- ordered AlP₀.₂₅As₀.₅Sb₀.₂₅ (R3m), +3% uniaxial strain along [0001], other dimensions held: PBE0 calculated band gap E_g 1.68 eV
- ordered Ta₁.₅Nb₂.₅Al₀.₅Ga₀.₅Ge (P1): HSE12s calculated band gap E_g 0.00 eV
- ZnInAlSe₃S (P1): DFT (PBEsol) calculated band gap E_g 1.53 eV
- BaY2O3 (C2/m): optPBE-vdW calculated band gap E_g 0.00 eV
- Zr₅Zn (P4/mmm): r²SCAN+SOC calculated band gap E_g 0.00 eV
- ZrTiSe6 (Pm): r²SCAN+D3(BJ) calculated band gap E_g 0.38 eV
- GaBNP (P3m1), at 4 GPa: MN12-SX calculated band gap E_g 1.35 eV
- ordered Al₀.₅In₀.₅O (I4mm), +1% uniaxial strain along [110]: DD-r²SCANH calculated band gap E_g 4.24 eV
- Cd₂CuInS₄ (I4̄2m), on the lattice of Mg2CuInS4: r²SCAN+rVV10+SOC calculated band gap E_g 0.71 eV
- CoFBr (P21/m): HISS calculated band gap E_g 4.46 eV
- Ag₂HPS₄ (P1): DFT-LDA calculated band gap E_g 1.66 eV
- ordered In₀.₂₅Ga₀.₂₅Al₀.₅N (C2/m), at 2.5 GPa: revTPSS calculated band gap E_g 2.32 eV
- Ga₂AlPAs₂ (I4̄m2), +1.6% biaxial strain in the (001) plane: DFT-LDA calculated band gap E_g 1.06 eV
- Rb₂NaIrCl₆ (I4/m): HSE06 hybrid DFT calculated band gap E_g 3.20 eV
- Mo2VSi6 (C222): OFR2 calculated band gap E_g 0.00 eV
- HfTaSeTe₃ (P1): optB88-vdW calculated band gap E_g 0.00 eV
- SrGaPO (P3m1), on the lattice of BaGaPO: evGW@r²SCAN calculated band gap E_g 2.87 eV
- ordered BaZr₀.₅Hf₀.₅O₃ (Fm3̄m): evGW0@r²SCAN calculated band gap E_g 5.20 eV
- B₄PN₃ (Imm2): GFN1-xTB (tight binding) calculated band gap E_g 2.00 eV
- ordered Mg₀.₄Cd₀.₂Zn₀.₄S (R3m): DFT (PBEsol) calculated band gap E_g 1.88 eV
- AlCu₃ (P4/mmm): HSE06 hybrid DFT calculated band gap E_g 0.00 eV
- BeHg₃Te₄ (P4̄m2): N12 calculated band gap E_g 0.00 eV
- ordered ZnS₀.₅Se₀.₅ (P4̄m2): DFT-LDA calculated band gap E_g 1.36 eV
- Mg3Pd2Cu (P4/mmm): HSE06 hybrid DFT calculated band gap E_g 0.00 eV
- ordered Mg₀.₄Cd₀.₂Zn₀.₄Se (I4̄m2), on the lattice of Mg2CdZn2S5: HISS calculated band gap E_g 3.64 eV
- MgCdSe2 (Pmc21): DD-RSH-CAM calculated band gap E_g 3.19 eV
- LaNaO2 (R-3m): r2SCAN meta-GGA calculated band gap E_g 2.35 eV
- ZrGeO₄ (Cmmm), at 2 GPa: DFT (PBEsol) calculated band gap E_g 1.38 eV
- PdPtAgGa (I4/mmm): rev-vdW-DF2 calculated band gap E_g 0.00 eV
- ordered ZrTa₀.₅Nb₀.₅Ge (Immm), -3% biaxial strain in the (001) plane: PBEsol+DMFT calculated band gap E_g 0.00 eV
- Sc₂RuNi (P4/mmm): HSE06 hybrid DFT calculated band gap E_g 0.00 eV
- Ni6Ge2Si (P-62m): DFT-LDA calculated band gap E_g 0.00 eV